optB88-vdW predicts that GaGeSi6 (R3) has a density of states within about 0.2 eV of the Fermi level of 0.192 states/eV per atom.

HSE06 predicts that Ca3AlO (Pm-3m) (+1% uniaxial deformation along [110]) has a density of states within about 0.2 eV of the Fermi level of 0.505 states/eV per atom.